Simulation summary

PET-OMat-S (machine-learned potential) run on CaNi₄O₈ in #166 finished: volume = 12.1 Å³ per atom
DFT-LDA run on HfZrIr₂Co₂In₂ in #115, -0.8% biaxial strain in the (001) plane finished: volume = 15.5 Å³ per atom
MACE-MPA-0 (machine-learned potential) run on HfSnO₄ in #6 finished: volume = 11.9 Å³ per atom
DFT (PBEsol) run on ordered Mg₀.₇₅Zn₀.₂₅O in #166 finished: volume = 9.4 Å³ per atom